Simulation summary

crystal, space group, system, method, remark, result, expt.
rhombohedral ordered InP0.25As0.75 (10-10), "R-3m, no. 166", 5.7 Å film, SG4, -, density of states within about 0.2 eV of the Fermi level 0.303 states/eV per atom, -
rhombohedral Pb4SSeTe2, "R-3m, no. 166", "Cl substituting for Se, 1 in 4", optB88-vdW, -, calculated widest gap near the Fermi level 0.446 eV; calculated gap between filled and empty levels 0.000 eV, -
orthorhombic WUB4, "Cmmm, no. 65", -, HSE06, -, density of states within about 0.4 eV of the Fermi level 0.264 states/eV per atom; spin polarisation near the Fermi level -7.95 %, -
CsCl-type PdCa, -, "neutral B interstitial, 32-atom cell", PBEsol, -, density of states within about 0.4 eV of the Fermi level 0.412 states/eV per atom, -
Hf2SnS5Se, -, "In substituting for Hf (next to 6 S) in a sheet, 1 in 6", rSCAN, doubtful, work function 6.82 eV, -
rhombohedral YLaAsSb, "R3m, no. 160", "neutral antisite Sb on the As sublattice, 28-atom cell, from the pure elements", r2SCAN, -, formation energy 0.79 eV, -
orthorhombic Zn4HgSTe4, "Imm2, no. 44", -, LDA, -, mean electron effective mass 0.06 m_e, -
BeGeN2, -, "film, in (110) orientation,, about 7 Å thick (on the ordered crystal's own axes)", HSE06, -, calculated band gap 3.09 eV, -
trigonal SnIn2Rh2 (10-10), "P-3m1, no. 164", 11.5 Å film, LDA, -, work function 4.74 eV, -
Al4Zr2C5, C2/m, "Co substituting for Al (site 2 of 2), 1 in 12", PET-OMat-S (machine-learned potential), -, substitution energy 1.98 eV, -
trigonal Nb4Ta3CN6, "P3m1, no. 156", -, PET-OMat-S (machine-learned potential), -, shear modulus (Hill average) 204.8 GPa; Young's modulus (Hill average) 506.4 GPa; elastic constant C11 583.1 GPa; elastic constant C12 181.7 GPa; elastic constant C13 154.2 GPa; elastic constant C33 747.3 GPa, -
rhombohedral Au3RhCa4 (10-10), "R-3m, no. 166", 7.2 Å film, PBEsol, doubtful, density of states within about 0.2 eV of the Fermi level 0.346 states/eV per atom, -
tetragonal Fe2Ba2OSe2F2 (100), "I4/mmm, no. 139", 8.2 Å film, PBEsol, -, mean distance to the nearest neighbour 2.347 Å; distance between the film's outermost nuclei 6.538 Å; shortest distance between two atoms 1.916 Å, -
tetragonal Sn4NiPd (101), "P4/mmm, no. 123", 11.0 Å film, HISS, -, work function 4.45 eV, -
AlB2-type TiB2, -, -, PBEsol, -, density of states within about 0.4 eV of the Fermi level 0.137 states/eV per atom, -
1T-PtS2, -, "Cd substituting for Pt, 1 in 9", r2SCAN+rVV10, -, lattice constant a 3.598 Å; lattice constant c 4.849 Å; mean distance from the doped site to its 6 nearest neighbours 2.606 Å; change in volume per atom -2.911 %, -
Ti2C, Fd-3m, "La substituting for Ti, 1 in 32", PBEsol, -, density of states within about 0.4 eV of the Fermi level 0.556 states/eV per atom, -
tetragonal Ni4Rh3, "I4/mmm, no. 139", -, r2SCAN, -, density of states within about 0.4 eV of the Fermi level 1.109 states/eV per atom; spin polarisation near the Fermi level -44.76 %; largest spin moment on one atom 0.926 μB, -
tetragonal Sn2Ir2Ca (110), "P4/nmm, no. 129", 8.7 Å film, HSE06, -, work function 4.21 eV, -
hexagonal Al2In3Ti3 (10-10), "P-62m, no. 189", 12.8 Å film, HSE12s, doubtful: it includes the strain energy of another functional's geometry, surface energy 1.39 J/m2, -
monoclinic SnGe3SeSTe2, "Pm, no. 6", -, OFR2, doubtful: it includes the strain energy of another functional's geometry, energy of mixing from SnGe3Se2Te2 and SnGe3S2Te2 in the R3m structure 4.849 meV/atom, -
tetragonal SnPb4Te5, "I4/mmm, no. 139", -, PBEsol, -, calculated band gap 0.40 eV, "Pb0.8Sn0.2Te (alloy, Fm-3m): band gap = 0.21 eV (300 K, p-type, electrolyte contact, near-surface region, capacitance-voltage extrapolation)"
IrRhPd, P-3m1, "(10-10) surface, 9.4 Å film", HSE06, -, work function 5.07 eV, -
Gd2O3, -, "film, in (0001) orientation,, about 12 Å thick", PBEsol, -, largest spin moment on one atom 6.777 μB, -